compound, symmetry, method, result
cubic B4P3Sb, P-43m, DFT (PBE), average volume per atom 13.2 Å³/atom
trigonal AgCl2K, P-3m1, DFT (r2SCAN), mh* (harmonic average over directions) 1.617 m₀